Calculated properties

bare rutile-phase SnO2(110) slab, reaction Sn* + SiCl4(g) → [1 Si in Sn's place]* + SnCl4(g) at a top Sn atom (originally bonded to 5 O), surface area of 1.29 nm² per cell by rev-vdW-DF2//r²SCAN+rVV10 (remark: not checked against measurements; sensitive to the slab's thickness) => energy change of the conversion reaction -0.88 eV
bare (0001) face of alpha-phase Al2O3, reaction Al* + BF3(g) → [1 B in Al's place]* + AlF3(g) at a top Al atom (originally bonded to 3 O), surface area of 1.37 nm² per cell by rev-vdW-DF2//r²SCAN+rVV10 (remark: not checked against measurements) => energy change of the conversion reaction -0.64 eV
clean (100) surface of CoO, reaction Co* + BBr3(g) → [1 B in Co's place, with 1 Br adsorbed]* + CoBr2(g) at a top Co atom (originally bonded to 5 O), surface area of 1.42 nm² per cell by rev-vdW-DF2//r²SCAN+rVV10 (remark: not checked against measurements; its electronic state is in doubt) => energy change of the conversion reaction -2.18 eV
bare β-Ga2O3(010), reaction Ga* + Al(CH3)3(g) → [1 Al in Ga's place]* + Ga(CH3)3(g) at a top Ga atom (originally bonded to 3 O), 1.37 nm² cell by RPBE//r²SCAN+rVV10 (remark: not checked against measurements; the surface is metastable, as it has a lower form) => energy change of the conversion reaction -2.39 eV
clean w-ZnO(10-10), reaction Zn* + GeCl4(g) → [1 Ge in Zn's place, with 2 Cl adsorbed]* + ZnCl2(g) at a top Zn atom (originally bonded to 3 O), surface area of 1.34 nm² per cell by HSE06-D3(BJ)//r²SCAN+rVV10 (remark: not checked against measurements) => energy change of the conversion reaction -1.88 eV
bare monoclinic HfO2(-111), reaction Hf* + TaF5(g) → [1 Ta in Hf's place, with 1 F adsorbed]* + HfF4(g) at a top Hf atom (originally bonded to 6 O), 1.31 nm² cell by RPBE//r²SCAN+rVV10 (remark: not checked against measurements) => energy change of the conversion reaction -0.55 eV
clean (100) surface of NiO, reaction Ni* + TaCl5(g) → [1 Ta in Ni's place, with 3 Cl adsorbed]* + NiCl2(g) at a top Ni atom (originally bonded to 5 O), surface area of 1.38 nm² per cell by RPBE//r²SCAN+rVV10 (remark: not checked against measurements) => energy change of the conversion reaction -1.68 eV
clean (111) surface of bixbyite In2O3, reaction In* + BCl3(g) → [1 B in In's place]* + InCl3(g) at a top In atom (originally bonded to 5 O), surface area of 1.78 nm² per cell by RPBE//r²SCAN+rVV10 (remark: not checked against measurements) => energy change of the conversion reaction -0.33 eV
bare MgO(100), reaction Mg* + BCl3(g) → [1 B in Mg's place, with 1 Cl adsorbed]* + MgCl2(g) at a top Mg atom (originally bonded to 5 O), 1.41 nm² cell by HSE06-D3(BJ)//r²SCAN+rVV10 (remark: not checked against measurements) => energy change of the conversion reaction 0.86 eV
clean (101) surface of anatase TiO2, reaction Ti* + 2 AlCl3(g) → [2 Al in Ti's place, with 2 Cl adsorbed]* + TiCl4(g) at a top Ti atom (originally bonded to 5 O), surface area of 1.55 nm² per cell by ωB97M-V//r²SCAN+rVV10 (remark: not checked against measurements) => energy change of the conversion reaction -3.37 eV
clean (111) surface of bixbyite Y2O3, reaction Y* + AlCl3(g) → [1 Al in Y's place]* + YCl3(g) at a top Y atom (originally bonded to 5 O), surface area of 1.94 nm² per cell by RPBE//r²SCAN+rVV10 (remark: not checked against measurements) => energy change of the conversion reaction 0.38 eV
bare CuO(111), reaction Cu* + Al(CH3)3(g) → [1 Al in Cu's place, with 1 CH3 adsorbed]* + Cu(CH3)2(g) at a top Cu atom (originally bonded to 3 O), 1.39 nm² cell by HSE06-D3(BJ)//r²SCAN+rVV10 (remark: not checked against measurements; a state may be metastable; electrons also move or pair; r2SCAN+rVV10 distorts this crystal's cell) => energy change of the conversion reaction -1.30 eV
bare Cr2O3(01-12), reaction Cr* + TiCl4(g) → [1 Ti in Cr's place, with 1 Cl adsorbed]* + CrCl3(g) at a top Cr atom (originally bonded to 5 O), 1.32 nm² cell by rev-vdW-DF2//r²SCAN+rVV10 (remark: not checked against measurements) => energy change of the conversion reaction -0.03 eV
clean monoclinic ZrO2(-111) surface, reaction Zr* + SiCl4(g) → [1 Si in Zr's place]* + ZrCl4(g) at a top Zr atom (originally bonded to 6 O), surface area of 1.33 nm² per cell by HSE06-D3(BJ)//r²SCAN+rVV10 (remark: not checked against measurements) => energy change of the conversion reaction 1.12 eV
clean (111) surface of Cu2O, reaction Cu* + NbF5(g) → [1 Nb in Cu's place, with 4 F adsorbed]* + CuF(g) at a top Cu atom (originally bonded to 1 O), surface area of 1.24 nm² per cell by r²SCAN+rVV10 (remark: not checked against measurements; another spin state is close in energy; its electronic state is in doubt; the new atom lies far from the old one's site) => energy change of the conversion reaction 1.24 eV